According to DFT (PBEsol), a niobium dopant on an osmium site in double perovskite Ca2FeOsO6 (1 in 4) (remark: doubtful) has a total magnetization of the cell of 11 Bohr magnetons and a largest local magnetic moment (spin contribution) of 3.659 Bohr magnetons.

According to vdW-DF, a neutral missing copper atom in MgPdCuO4 (Imma) (28-atom cell) (remark: doubtful: the moment doesn't fit the electron count, so bands are partly filled on this k-mesh) has a total magnetization of the cell of 1.424 Bohr magnetons and a largest local magnetic moment (spin contribution) of 0.576 Bohr magnetons.

At the r2SCAN+rVV10 level, a selenium dopant on a copper site in Cu2CdSiS4 (Pmn21) (1 in 8) shows a total magnetization of the cell of 0.971 Bohr magnetons and a largest local magnetic moment (spin contribution) of 0.220 Bohr magnetons.

At the LDA+U level, a neutral interstitial krypton atom in SrMnTeO6 (P312) (27-atom cell) shows a total magnetization of the cell of 8.999 Bohr magnetons and a largest local magnetic moment (spin contribution) of 3.070 Bohr magnetons.

According to DFT (PBEsol), a neutral magnesium antisite on the niobium site (6-fold site) in Mg2Nb2O7 (P-1) (44-atom cell) has a total magnetization of the cell of 3 Bohr magnetons and a largest local magnetic moment (spin contribution) of 1.083 Bohr magnetons.

At the DFT-LDA level, As substituting for Se (site 3 of 3) in a sheet of In4Se3S (1 in 12) shows a total magnetization of the cell of 1 Bohr magnetons and a largest local magnetic moment (spin contribution) of 0.471 Bohr magnetons.

According to r2SCAN meta-GGA, a cadmium dopant on an yttrium site in scheelite-type yttrium orthovanadate (1 in 4) (remark: doubtful) has a total magnetization of the cell of 1 Bohr magnetons.

At the DFT-LDA level, a chlorine dopant on a sulfur site in LaSAt (R-3m) (1 in 8) (remark: doubtful: the moment doesn't fit the electron count, so bands are partly filled on this k-mesh) shows a total magnetization of the cell of 0.564 Bohr magnetons and a largest local magnetic moment (spin contribution) of 0.106 Bohr magnetons.

At the DFT-LDA level, a bismuth dopant on a tellurium site (site 5 of 7) in Cd5Zn2Te7 (R3m) (1 in 21) (remark: doubtful) shows a total magnetization of the cell of 0.448 Bohr magnetons and a largest local magnetic moment (spin contribution) of 0.116 Bohr magnetons.

According to r2SCAN meta-GGA, Ni substituting for Zn in wurtzite ZnTe (P63mc) (1 in 18) has a total magnetization of the cell of 2 Bohr magnetons and a largest local magnetic moment (spin contribution) of 1.211 Bohr magnetons.

At the DFT (PBEsol) level, a cadmium dopant on a scandium site (site 2 of 2) in Sc2TaNbO8 (P2) (1 in 4) shows a total magnetization of the cell of 0.994 Bohr magnetons and a largest local magnetic moment (spin contribution) of 0.120 Bohr magnetons.

According to DFT-LDA, a sodium dopant on a magnesium site (site 1 of 3) in Mg3ZnO4 (Cm) (1 in 12) has a total magnetization of the cell of 1 Bohr magnetons and a largest local magnetic moment (spin contribution) of 0.235 Bohr magnetons.

At the DFT (PBEsol) level, a bismuth dopant on a platinum site in L12 Fe3Pt (Pm-3m) (1 in 8) (remark: doubtful) shows a total magnetization of the cell of 62.58 Bohr magnetons.

According to HSE06 hybrid DFT, P substituting for S (site 1 of 3) in a sheet of FeNb2S6 (1 in 18) (remark: doubtful: the cell's symmetry or starting geometry may have kept it from a lower structure) has a total magnetization of the cell of 7.996 Bohr magnetons and a largest local magnetic moment (spin contribution) of 2.960 Bohr magnetons.

According to SCAN, a neutral niobium self-interstitial in TaNbO5 (P2/m) (28-atom cell) (remark: doubtful: the moment doesn't fit the electron count, so bands are partly filled on this k-mesh) has a total magnetization of the cell of 1.582 Bohr magnetons and a largest local magnetic moment (spin contribution) of 0.925 Bohr magnetons.

At the r2SCAN meta-GGA level, a hydrogen dopant on an oxygen site (3-fold site) in BaSi4O9 (P-6c2) (1 in 18) shows a total magnetization of the cell of 1 Bohr magnetons and a largest local magnetic moment (spin contribution) of 0.075 Bohr magnetons.